Calculated properties

BiCe₃Rb₄Te₈ [R3̄m] | r2SCAN+rVV10 | bismuth 6s band centre (filled states only, valence band top at zero): -11.17 eV | per-atom electron population of the occupied Bi(6p) states: 2.4 | per-atom electron population of the occupied Te(5s) states: 1.7 | tellurium 5s band centre (filled states only, valence band top at zero): -10.47 eV | per-atom electron population of the occupied Te(5p) states: 4.8 | tellurium 5p band centre (filled states only, valence band top at zero): -2.02 eV
Cs2Li2SiTe4 [P-1] | r2SCAN+rVV10 | tellurium 5p band centre (filled states only, valence band top at zero): -1.48 eV
CaLaCuSe3 [Pnma] | r2SCAN+rVV10 | selenium 4p band centre (filled states only, valence band top at zero): -2.89 eV
K2Ag2ThTe4 [C2/m] | r2SCAN+rVV10 | thorium 5f band centre (filled states only, valence band top at zero): -1.44 eV | per-atom electron population of the occupied Te(5s) states: 1.8 | tellurium 5s band centre (filled states only, valence band top at zero): -10.83 eV | per-atom electron population of the occupied Te(5p) states: 4.7 | tellurium 5p band centre (filled states only, valence band top at zero): -2.29 eV